DFT results

PET-OMAD-S (machine-learned potential) gives LaY$_3$Pt$_4$Bi$_4$ in Cm (biaxially strained by +2.4% in the (001) plane) an energy relative to the unstrained cell of 13.35 meV/atom and a mean in-plane stress, positive in tension of 3.377 GPa.

PET-OMAD-S (machine-learned potential) gives Ba$_3$ZrTi$_2$O$_9$ in P4/mmm ((001) biaxial strain, ε$_∥$ = -3.6%, ε$_⊥$ = 0) an energy relative to the unstrained cell of 48.07 meV/atom and a mean in-plane stress, positive in tension of -17.75 GPa.

MACE-MPA-0 (machine-learned potential) predicts that FeNiSi2 in P21 (-4.5% biaxial strain in the (001) plane, other dimensions held) has an energy relative to the unstrained cell of 94.10 meV/atom and a mean in-plane stress, positive in tension of -36.61 GPa.

MACE-MPA-0 (machine-learned potential) gives NiFe in R-3m (-1.6% biaxial strain in the (0001) plane) an energy relative to the unstrained cell of 6.187 meV/atom and a mean in-plane stress, positive in tension of -5.579 GPa.

CHGNet 0.3.0 (machine-learned potential) gives Na2CoNiO4 in P-3m1 (+1.6% biaxial strain in the (0001) plane) an energy relative to the unstrained cell of 3.213 meV/atom and a mean in-plane stress, positive in tension of 3.077 GPa.

EAM (force field) gives Fe3PtNi3 in R3m (+1.2% biaxial strain in the (0001) plane) an energy relative to the unstrained cell of 3.066 meV/atom and a mean in-plane stress, positive in tension of 3.381 GPa.

PET-OMAD-S+D3(BJ) (machine-learned potential) gives 4H-silicon carbide (biaxially strained by +2.4% in the (0001) plane) an energy relative to the unstrained cell of 20.61 meV/atom and a mean in-plane stress, positive in tension of 12.90 GPa.

DFT-PBEsol gives SnSiSe4 in C2 (-4.5% biaxial strain in the (010) plane) an energy relative to the unstrained cell of 8.263 meV/atom and a mean in-plane stress, positive in tension of -0.932 GPa.